DFT results

ScMgIn (P6₃/mmc, no. 194), (213̄0)-oriented surface by DFT (r2SCAN) => surface energy 1.11 J/m2
Ca₂ZnSn₃ (P6₃/mmc, no. 194), (112̄2)-oriented surface by DFT (r2SCAN) => surface energy 0.77 J/m2
Ca₂GaGeN (P2₁/m, no. 11), (001)-oriented surface by DFT (r2SCAN) => surface energy 0.73 J/m2
TaRhGe (Pnma, no. 62), (210)-oriented surface by DFT (r2SCAN) => surface energy 1.99 J/m2
fcc Co, (111)-oriented surface by DFT (r2SCAN) => surface energy 2.41 J/m2; vs experiment: Co (Fm-3m): mean surface energy 2.282 J/m² (high temperature, near melting point)
V₈Co (I4/mmm, no. 139), (100)-oriented surface by DFT (r2SCAN) => surface energy 2.71 J/m2
GaTi₃N₂ (P6₃/mmc, no. 194), (202̄1)-oriented surface by DFT (r2SCAN) => surface energy 1.82 J/m2
NiTeO₃ (Pnma, no. 62), (001)-oriented surface by r2SCAN+U => surface energy 0.43 J/m2